crystal & case & functional & remark & result \\
\hline
Ga interstitial at the a-SiO$_2$/a-InGaZnO$_4$ interface, structural model 2 & 0.5 Å into the amorphous InGaZnO4 from interface 2, bonded to 5 O at charge +3, bonded to 1 In + 3 O at charge +1 & HISS & one site in one model; one charge is only metastable; the glass itself may hold the carrier; includes a wider rearrangement of the stack; the defect moves or rebonds away from this site; not converged with the cell's size; its depth differs with its charge; the same calculation in HSE06 missed its lab check & transition level above valence band of amorphous InGaZnO4 (+3/+2) 4.52 eV \\
substitutional nitrogen (N_O) with additional hydrogen near the a-Al$_2$O$_3$/a-InGaZnO$_4$ heterointerface & 2.7 angstroms inside the InGaZnO$_4$ (amorphous) from interface 2 & HISS & one site in one model; a metastable level in HSE06; the passivant doesn't stay bonded at the defect; a nearby site is lower; a lower state of another sort isn't counted; includes a wider rearrangement of the stack; an unsure charge correction; the same calculation in HSE06 missed its lab check & transition level above valence band of amorphous InGaZnO4 (+6/+5) 1.98 eV; transition level above valence band of amorphous InGaZnO4 (+5/+4) 2.15 eV \\
substitutional copper (Cu_Ga) with additional hydrogen near the a-HfO$_2$/a-InGaZnO$_4$ heterointerface & 3.1 angstroms inside the InGaZnO$_4$ (amorphous) from interface 1 & TASK & one site in one model; the glass itself may hold the carrier; not checked against measurements & transition level above valence band of amorphous InGaZnO4 (+1/0) 0.56 eV \\